We ran B2GP-PLYP-D3(BJ)//ωB97X-D3(BJ) on gaseous MoCp2Br (name: bromobis(cyclopentadienyl)molybdenum) (remark: not checked against measurements) and found that its ionisation energy (vertical) is 6.32 eV, its VEA is 0.91 eV, its adiabatic electron affinity (AEA) is 1.27 eV and its vertical detachment energy (VDE) of the anion is 1.54 eV. We ran LAK on r2SCAN geometries on an O atom (bonded to 3 Zn; to 1 In and 3 Zn without the defect; 1.82 Å from the defect) at interstitial H (charge -1; as a hydroxyl; nearest metals Zn at 2.6 Å, In at 2.7 Å, In at 2.8 Å, Zn at 2.9 Å and Zn at 2.9 Å) in a-In-Zn-O (cation ratio In:Zn = 1:3) (remark: such values missed their lab check; a learned potential made the glass; it may ionize in a larger cell; metals trap two of the electrons, and in HSE06 such forms are almost never as stable as charge +1) and found that its nuclear quadrupole coupling constant C_Q of ¹⁷O is 2.15 MHz. When the gas-phase oxidative addition CoCp(CO) + SiH2Cl2 → Co(SiH2Cl)CpCl(CO) is calculated with ωB97M-V//ωB97X-D3(BJ) (remark: this method missed its lab check on activation energies), the 298 K activation enthalpy for the triplet channel measured from the separated-reactant asymptote is 42.6 kJ mol⁻¹. We ran r2SCAN on r2SCAN+rVV10 geometries on As-doped 2H-MoSe2 (P63/mmc) with 1.56% of Se sites substituted (5.0×10²⁰ cm⁻³) (neutral dopants periodically arranged in the layered bulk, cell fixed to the undoped r2SCAN+rVV10 one, spin-orbit interaction omitted) (remark: the same calculation in HSE06 missed its lab check) and found that its computed change in Eg on adding as many holes to the undoped host in jellium is 0.007 eV. When dissociative electron ionisation of an isolated HfCl4(CO) molecule into HfCl3(CO)⁺, atomic chlorine and 2 outgoing electrons is calculated with PBE0-D3(BJ)//ωB97X-D3(BJ) (remark: not checked against measurements), the 0 K thermochemical threshold energy is 11.78 eV. We ran r2SCAN on r2SCAN+rVV10 geometries on a C atom (in CO; bonded to O, and to 4 W of the surface) of reacted CO2 (split into CO (on W) and O (on W)) on clean W(110) surface (adsorbate coverage of 0.88 per nm²) (remark: other products may be lower) and found that its C Bader charge (ground state) is 0.04 e, its Bader charge on core-ionised C, counting the hole's positive charge is -0.56 e and its core-hole-induced increase in the adsorbate's Bader electron count (overestimates CT) is 1.08. When the point defect F_O in α-SnO (charge +1, atom: O with 4 Sn at 2.15 to 2.26 Å, 3.9 Å from the defect) is calculated with HSE06 ΔSCF on r2SCAN geometries (remark: such values missed their lab check), the O 1s core-level binding energy shift from the defect-free crystal is 0.34 eV. When gaseous AlOF (name: fluorooxoaluminium) is calculated with B2GP-PLYP-D3(BJ)//ωB97X-D3(BJ) (remark: not checked against measurements), the ionisation energy (vertical) is 10.61 eV, the adiabatic ionization energy (AIE) is 10.36 eV, the VEA is 1.04 eV, the adiabatic electron affinity (AEA) is 1.54 eV and the vertical detachment energy (VDE) of the anion is 2.20 eV.